o-phase Hf0.5Zr0.5O2(100) on an amorphous Al2O3 layer, mean line of the regular O atoms inside the orthorhombic Hf0.5Zr0.5O2 in a stack
functional: HSE06 ΔSCF
remark: one small model of the interface; the alloy is an ordered stand-in
core-level O 1s binding energy (from the valence band maximum of orthorhombic Hf0.5Zr0.5O2, calibrated to one measured line): 527.25 eV

monoclinic HfO2 (space group P21/c), F on O's site next to interstitial H, on the O site with 3 Hf neighbours at a mean 2.08 Å, net spin 0 μB at charge +2 and 1 μB at charge +1
functional: r2SCAN
remark: one charge is never the lowest (negative U); the pair isn't bound at some charges; this method missed its lab check
E(+/2+) - E_VBM: 4.45 eV
E_CBM - E(+/2+): 0.14 eV

cleavage of the Rh(CO)3–NO bond in gas-phase Rh(CO)3(NO)
functional: ωB97M-V//ωB97X-D3(BJ)
remark: not checked against measurements; far from the other functionals
D_0: 1.13 eV

β-silicon carbide, carbon-site vacancy adjacent to an interstitial hydrogen atom, 3C polytype, charge 0, spin 1/2, about C2v symmetry, nucleus: H with 2 Si at 1.63 to 1.66 Å, part of the defect, 1.63 Å from the atom with the most spin
functional: PBEsol on HSE06 geometries
remark: another electronic state than HSE06's
isotropic component of the ¹H hyperfine tensor: -2.23 MHz
T(¹H) (A∥ = A_iso + 2T): 0.23 MHz
spin density integrated over the atom's Voronoi cell: 0.010 electrons

Ir(111), with a quarter layer of O in fcc hollows (2×2), I atom (in HISi; bonded to Si, and to Ir of the surface) of reacted SiH2I2 (split into HISi (on Ir and O), OH (with O from the slab, with no bond to the surface) and I (on Ir)), coverage 0.98 per nm²
functional: RPBE ΔSCF on r2SCAN+rVV10 geometries
remark: not checked against measurements; other products may be lower
ΔEB(I 3d5/2) relative to Si-bonded I in SiH2I2 gas with the surface's pre-adsorption work function added: -1.67 eV

gas-phase ion-pair formation e⁻ + Te(vinyl)2 → Te(vinyl)⁻ + C2H3⁺ + e⁻
functional: PBE0-D3(BJ)//ωB97X-D3(BJ)
remark: not checked against measurements
thermochemical reaction threshold ΔE(0 K): 9.39 eV

amorphous TiO2 with 4.1 OH/nm², bis(ethylcyclopentadienyl)ruthenium adsorbed on a full inhibitor layer of acetylacetone (enol) (bound by Hacac + OH* → C5H7O2* + H2O; 2.0 per nm²), 1.46 nm² cell
functional: transition-state theory on HSE06-D3(BJ)//r2SCAN+rVV10
remark: not checked against measurements; one patch of a glass that a learned potential made; with estimated vibrations
Arrhenius activation energy Ea,des for desorption of the intact molecule, T = 250 °C: 1.17 eV
log10 of the rate coefficient for molecular desorption in s⁻¹ at 150 °C: 4.3
log10 of the rate coefficient for molecular desorption in s⁻¹ at 250 °C: 7.0
log10 of the rate coefficient for molecular desorption in s⁻¹ at 350 °C: 8.8

activated complex through which NH3 oxidatively adds to Pt(CH3)2 in the gas phase to yield PtH(CH3)2(NH2), singlet path
functional: ωB97X-D3(BJ)
breaking nitrogen–hydrogen bond distance: 1.58 Å
bond order (Mayer) of the N–H bond undergoing cleavage: 0.31
length of the developing platinum–nitrogen bond: 2.02 Å
MBO of the forming Pt–N bond: 0.74
length of the developing platinum–hydrogen bond: 1.58 Å
MBO of the forming Pt–H bond: 0.69

Si3N4(0001) (β phase, NH2: 6.0 nm⁻², NH: 6.0 nm⁻²), surface N atom (bonded to 2 H and Si, and to Al of the adsorbate; donating an H bond to N; level with the adsorbate-free surface's top heavy atom; one of 2 alike) beside the adsorbed product of the step N-H* + AlMe3 → N-AlMe2* + CH4, coverage 0.67 per nm²
functional: r2SCAN+rVV10
remark: the product may have lower forms
nitrogen–hydrogen bond length: 1.02 Å
nitrogen–silicon bond length: 1.77 Å
r(N_surf–Al_ads): 2.30 Å
length of the hydrogen bond donated to nitrogen, measured between H and the acceptor: 2.23 Å

NH3 adsorbed at a fluorinated α-Al2O3(0001) surface carrying 5.1 singly coordinated and 5.1 bridging F atoms per nm², coverage 0.73 per nm², intact
functional: HSE06-D3//r2SCAN+rVV10
remark: not checked against measurements; a bond of the surface opens
adsorption energy (negative if bound): -1.65 eV

H2 adsorbed on the Al/Co-terminated CoAl(110) surface
functional: rev-vdW-DF2
remark: this method missed its lab check; some starts fell apart, so it may be short-lived
adsorption energy E_ads (negative = bound): -0.04 eV

stack of monoclinic HfO2(010) between TiN(001) electrodes, interface 1
functional: HSE06
remark: one small model of the interface; this method failed its lab check
oxide conduction band minimum relative to the Fermi level: 1.01 eV

(3-dimethylaminopropyl)dimethylindium adsorbed on α-cristobalite SiO2(101) with 4.9 single silanols per nm², coverage 0.61 per nm², intact
functional: r2SCAN+rVV10
adsorbate net charge from Bader analysis: 0.06 e
adsorption-induced change in vacuum level, ΔE_vac: -0.19 eV

scission by aqueous HF2⁻ of the Ti–N bond in a Ti(OH)3-NH2 cluster modeling the oxidized surface of titanium nitride, 3 further explicit waters, etchant at 1 mol/L, a path on which the metal first binds the new group
functional: ωB97M-V/SMD//B3LYP-D4
remark: this method missed its lab check; includes the metal's uptake of water; the metal may hold too few waters
ΔGRC relative to isolated reactants (T = 25 °C): 3.4 kJ/mol
Gibbs free energy change at 25 °C from the separated reactants to transition state 1 (Ti-F bond-forming step): 11.2 kJ/mol
Gibbs free energy of the first intermediate (bond intact, new non-water ligand on the metal) relative to the separated reactants at 25 °C: -36.3 kJ/mol
G(TS2) − ΣG(isolated reactants) for the Ti–F bond-forming step at 25 °C: -18.7 kJ/mol
ΔG(IM2) relative to isolated reactants (bond unbroken, new metal-bound group other than H₂O, T = 25 °C): -65.2 kJ/mol
relative Gibbs energy of TS3 (Ti-N scission, 25 °C, separated reactants = 0): -39.2 kJ/mol

Al(CH3)3* + RhCl3* -> Al(CH3)3Cl* + RhCl2* on Al/Rh-terminated RhAl (110)
functional: harmonic transition-state theory on optB88-vdW//rev-vdW-DF2
remark: the same calculation in rev-vdW-DF2 missed its lab check on barriers; close to its periodic image, so may depend on the cell's size; further bonds break past the saddle
log10 of the forward rate coefficient in s⁻¹ per surface site at 200 °C, for unit coverages of the reactants: 9.2
log10 of the forward rate coefficient in s⁻¹ per surface site at 300 °C, for unit coverages of the reactants: 9.6
log10 of the forward rate coefficient in s⁻¹ per surface site at 400 °C, for unit coverages of the reactants: 9.9

InGaZnO4 (space group R3m) doped with 3.1×10²¹ cm⁻³ Zr on 25% of the Zn sites, crystal with Ga and Zn in separate layers, periodic array of neutral dopants, at the undoped r2SCAN lattice, no spin-orbit coupling
functional: TASK on r2SCAN geometries
remark: the same calculation in HSE06 missed its lab check
optical effective mass along the c axis (undoped host, rigid bands, same electron concentration): 1.10 m₀
basal-plane (⊥ c) electron conductivity mass of the pristine host under equivalent rigid-band n-type doping: 0.684 m₀

SiO2 on (001) silicon (model 4), Si atom (bonded to 4 O at 1.53 to 1.69 Å; 1.5 Å from the defect's centre; 8.0 Å into the amorphous SiO2 from the interface) at an O dangling bond (backed by one Si) (charge -1; 7.5 Å into the amorphous SiO2 from the interface) in a stack
functional: HSE06 ΔSCF
remark: atoms' shifts narrowly missed their lab check; one small model of the interface; the frozen core made Si's shifts 12% too large in test molecules
Si 2p CLS vs. the same atom with the defect absent: -2.84 eV

monoclinic Al7InN8 (space group Cm), nickel at the aluminum position, an ordered alloy, on the 2a site with 4 N neighbours at a mean 1.91 Å, with the pure elements as reservoirs
functional: rev-vdW-DF2 with HSE06 band edges
remark: not checked against measurements
formation energy (EF = Eg/2): 5.18 eV
energetically most favorable charge state, Fermi level halfway between VBM and CBM: 0.00 e

aluminum nitride, interstitial oxygen atom, charge -1, spin 1/2, about Cs symmetry, nucleus: Al with 4 N at 1.84 to 1.89 Å, 3.68 Å from the atom with the most spin, mean of 2 alike
functional: PBEsol on HSE06 geometries
remark: this charge is never the stable one
²⁷Al CQ: -2.43 MHz
spin density integrated over the atom's Voronoi cell: 0.008 electrons

amorphous Ga-Zn oxide (Ga:Zn = 1:2), Zn atom (bonded to 3 O and 1 H; to 4 O without the defect; 1.87 Å from the defect) at an O vacancy holding two H (charge +2; as one H on metal and a hydroxyl; the missing O was bonded to 1 Ga and 3 Zn; nearest metals Ga at 1.9 Å, Zn at 1.9 Å, Zn at 2.1 Å, Zn at 2.8 Å and Zn at 3.3 Å)
functional: r2SCAN
remark: such values missed their lab check; a learned potential made the glass
zinc-67 quadrupolar coupling C_Q: 41.5 MHz
electric field gradient asymmetry parameter: 0.16

amorphous InGaZnO4 (cooled at 270 K/ps), In atom (bonded to 6 O; 2.18 Å from the defect) at an O vacancy (charge +2; the missing O was bonded to 1 In and 2 Ga; nearest metals Ga at 2.1 Å, In at 2.2 Å, Ga at 2.4 Å, Zn at 3.0 Å and Ga at 3.0 Å)
functional: r2SCAN
remark: such values missed their lab check, which had only other elements; a learned potential made the glass; includes a lasting rearrangement of the glass
¹¹⁵In NQCC (C_Q): 95 MHz
electric field gradient asymmetry parameter: 0.14

the gas-phase dissociative ionization e⁻ + nPrOH → C2H5 + CH2OH⁺ + 2 e⁻, parent molecule: 1-propanol
functional: B2GP-PLYP-D3(BJ)//ωB97X-D3(BJ)
remark: this method's mean absolute error is over its lab check's limit
thermochemical reaction threshold ΔE(0 K): 11.04 eV

gas-phase reaction BMe3(NHMe2) → BMe3 + HNMe2
functional: a collision-limit estimate on PBE0-D3(BJ)
remark: not checked against measurements; at the collision or kT/h limit
log₁₀ of the upper-bound high-pressure-limit rate coefficient in s⁻¹ at 400 °C: 13.1

an isolated pair of neutral Be and Xe atoms, lowest electronic state found, spin-unrestricted
functional: scalar-relativistic Hartree-Fock
remark: unlike r2SCAN's
net number of unpaired electrons at 1.8 Å: 2
net number of unpaired electrons at 2 Å: 2